{"compound": "LiPtTh", "space_group": "#189", "method": "DFT-r2SCAN", "enthalpy of formation [eV atom⁻¹]": -0.85}
{"compound": "BMgRu", "space_group": "#70", "method": "DFT-r2SCAN", "direction-averaged CLTE at 300 K (full QHA with r2SCAN) [10⁻⁶/K]": 7.0, "proportion of the positive part of the thermal expansion coefficient α at 300 K cancelled by phonons with Grüneisen parameter γ < 0, from the r2SCAN functional [%]": 0.0}
{"compound": "Li2YIO6", "space_group": "R-3", "method": "DFT-r2SCAN", "static relative permittivity": 12.9}
{"compound": "Cu3SSe2", "space_group": "#38", "method": "DFT-r2SCAN", "V/N [Å³ per atom]": 18.5}
{"compound": "C2CrSc", "space_group": "#59", "method": "DFT-PBEsol", "remark": "the magnetic order is undecided", "net magnetic moment μ [μB per atom]": 0.13}
{"compound": "cesium hexafluorohafnate", "space_group": "#164", "method": "r2SCAN+rVV10", "static relative permittivity": 6.7}
{"compound": "GeS2", "space_group": "Ibam", "method": "r2SCAN+rVV10", "calculated Kane energy at the minimum direct band gap [eV]": 0.01}
{"compound": "PdPtTe3", "space_group": "#166", "method": "optB86b-vdW", "ρ_calc [g cm⁻³]": 9.47, "energy above the convex hull of competing phases [meV atom⁻¹]": 8, "N(EF) [per eV per atom]": 0.36}
{"compound": "CuGeSiTa", "space_group": "#129", "method": "DFT-r2SCAN", "ρ_calc [g cm⁻³]": 9.90, "energy above the convex hull of competing phases [meV atom⁻¹]": 61, "E_coh [eV atom⁻¹]": 5.36, "N(EF) [per eV per atom]": 0.24}
{"compound": "B2MoO6", "space_group": "#8", "method": "DFT-HSE06", "calculated lowest direct bandgap [eV]": 4.68}
{"compound": "GePb2Se2Te", "space_group": "#156", "method": "r2SCAN+rVV10", "minimum optical phonon frequency at q = 0 [1/cm]": 40, "ω_max(Γ) with LO–TO splitting [1/cm]": 167}
{"compound": "La2CeO4Cl2", "space_group": "I4/mmm", "method": "DFT-r2SCAN", "V/N [Å³ per atom]": 17.5}
{"compound": "PdS3SeZr2", "space_group": "#6", "method": "DFT-r2SCAN", "electron effective mass in the lightest direction [m_e]": 0.43, "electron effective mass in the heaviest direction [m_e]": 1.08, "m*_DOS,e [m_e]": 0.85, "energy of the next band above the CBM at the same k-point, relative to the CBM [eV]": 0.20, "minimum CB to CB+1 separation ΔE_min around the CBM [eV]": 0.12, "smallest principal effective mass of holes [m_e]": 0.49}
{"compound": "BCLa2N", "space_group": "#107", "method": "r2SCAN+rVV10", "enthalpy of formation [eV atom⁻¹]": -0.87}
{"compound": "HfSe2Cl2", "space_group": "C2/m", "method": "r2SCAN+rVV10", "ρ_calc [g cm⁻³]": 5.53, "energy above the convex hull of competing phases [meV atom⁻¹]": 17, "E_coh [eV atom⁻¹]": 4.48}
{"compound": "BiLi2Sc", "space_group": "#225", "system": "wavelength: 300, thickness: 10", "method": "DFT-PBEsol", "lowest of the three principal plasma energies [eV]": 5.11, "ωp,mid/ωp,max (principal values)": 1, "R(300 nm) [%]": 58, "LSPR quality factor −ε′/ε″ (λ = 300 nm)": 0.25, "L* colour parameter": 71, "a* (CIE 1976 L*a*b*)": 23}
{"compound": "RbSb2Te4Tl", "space_group": "#166", "method": "r2SCAN+rVV10", "calculated electronic band gap [eV]": 0.49}
{"compound": "L12 InZr3", "method": "r2SCAN, for the best-conducting or the mean polarisation", "lowest plasmon energy for the most conductive or the average polarisation [eV]": 15.82}
{"compound": "B4Os4Rh3", "space_group": "#69", "method": "DFT-PBE", "enthalpy of formation [eV atom⁻¹]": 0.02}
{"compound": "B2F2O3Sn", "space_group": "#157", "method": "DFT-PBE", "enthalpy of formation [eV atom⁻¹]": -2.34}
{"compound": "antimony(III) chloride", "space_group": "#148", "method": "r2SCAN+D4", "calculated electronic band gap [eV]": 4.06}
{"compound": "Al2S4Sn", "space_group": "#97", "method": "DFT-HSE06", "calculated electronic band gap [eV]": 2.34}
{"compound": "FeSbF6", "space_group": "R-3", "method": "r2SCAN+U", "calculated lowest direct bandgap [eV]": 2.05}
{"compound": "Cs3O6Te2Tl", "space_group": "#8", "method": "DFT-HSE06", "calculated lowest direct bandgap [eV]": 3.33, "ρ_calc [g cm⁻³]": 5.11, "energy above the convex hull of competing phases [meV atom⁻¹]": 20}
{"compound": "CuKP", "space_group": "#187", "method": "DFT-PBE", "calculated electronic band gap [eV]": 0.00}
{"compound": "AgLi4PaSi3", "space_group": "#25", "method": "DFT-r2SCAN", "ρ_calc [g cm⁻³]": 5.18, "energy above the convex hull of competing phases [meV atom⁻¹]": 45, "E_coh [eV atom⁻¹]": 3.58, "N(EF) [per eV per atom]": 0.36}
{"compound": "AlIrTh", "space_group": "#189", "method": "DFT-r2SCAN", "ρ_calc [g cm⁻³]": 12.10, "energy above the convex hull of competing phases [meV atom⁻¹]": -71, "E_coh [eV atom⁻¹]": 6.58, "N(EF) [per eV per atom]": 0.52}
{"compound": "AsBr6Cs2Na", "space_group": "#225", "method": "DD-RSH-CAM with spin-orbit coupling", "calculated DD-RSH-CAM direct–fundamental gap difference Eg,dir − Eg [eV]": 0.24}
{"compound": "MgNi2Be3", "space_group": "P6/mmm", "method": "DFT-r2SCAN", "ρ_calc [g cm⁻³]": 4.36, "energy above the convex hull of competing phases [meV atom⁻¹]": 88, "E_coh [eV atom⁻¹]": 3.98, "N(EF) [per eV per atom]": 0.35}
{"compound": "BaFSb", "space_group": "#139", "method": "r2SCAN+rVV10", "calculated electronic band gap [eV]": 0.00}
{"compound": "Al20ThW2", "space_group": "#227", "system": "oxygen interstitial", "method": "DFT-r2SCAN", "Eb of one added O atom [eV]": 3.99, "volume change on inserting one O atom [Å^3]": 6.0, "change in total cell magnetisation on addition of one oxygen atom [Bohr magnetons]": 0.00}
{"compound": "lithium niobite (LiNbO2)", "method": "Boltzmann equation in r2SCAN", "orientation-averaged phonon thermal conductivity at 300 K from r²SCAN Boltzmann transport calculations [W/m-K]": 20.19, "κL (r2SCAN, T = 300 K, grain size 20 nm) [W/m-K]": 9.7}